NbVTa2O10 (space group Amm2), under 5 GPa by PBE -> cell parameter a 6.940 Å, cell parameter along the b axis 6.975 Å, cell length c 9.116 Å, density 5.011 g/cc, mean nearest-neighbor separation 1.815 Å, shortest Ta–neighbor distance in the first coordination shell 1.851 Å
Ti4C3N (space group R-3m), -1.5% biaxial strain in the (0001) plane by PBE -> cell parameter a 3.006 Å, cell length c 30.09 Å, density 5.111 g/cc, mean nearest-neighbor separation 2.125 Å, shortest N–neighbor distance in the first coordination shell 2.154 Å, longest center-to-vertex distance in the N coordination polyhedron 2.154 Å
Nb3W (space group P4/mmm) by PBEsol -> cell parameter a 4.575 Å, cell length c 3.237 Å, density 11.34 g/cc, mean nearest-neighbor separation 2.802 Å, shortest W–neighbor distance in the first coordination shell 2.802 Å, longest center-to-vertex distance in the W coordination polyhedron 2.802 Å
Cu3ScSe3 (space group R-3) by r2SCAN -> cell parameter a 6.818 Å, cell length c 19.32 Å, density 6.053 g/cc, mean nearest-neighbor separation 2.453 Å, shortest Sc–neighbor distance in the first coordination shell 2.732 Å, longest center-to-vertex distance in the Sc coordination polyhedron 2.744 Å; vs observed: Cu3ScSe3 (trigonal, P-3): density = 6.5 g/cm³ (X-ray)
Mn3Ge (space group Pm-3n) by PBEsol -> cell parameter a 4.470 Å, density 8.827 g/cc, mean nearest-neighbor separation 2.301 Å, shortest Mn–neighbor distance in the first coordination shell 2.235 Å, longest center-to-vertex distance in the Mn coordination polyhedron 2.737 Å
V2Mn2BaO8 (space group R-3) by PBE+U -> cell parameter a 5.258 Å, cell length c 22.76 Å
Sn3S2Se4 (space group R3), under 0.5 GPa by PBE+D3(BJ) -> cell parameter a 6.538 Å, cell length c 17.63 Å, density 5.619 g/cc, mean nearest-neighbor separation 2.651 Å, shortest S–neighbor distance in the first coordination shell 2.608 Å, longest center-to-vertex distance in the S coordination polyhedron 2.611 Å
Mn2CdTe3 (space group P-3m1) by PBE -> cell parameter a 4.192 Å, cell length c 20.23 Å, density 6.529 g/cc, mean nearest-neighbor separation 2.922 Å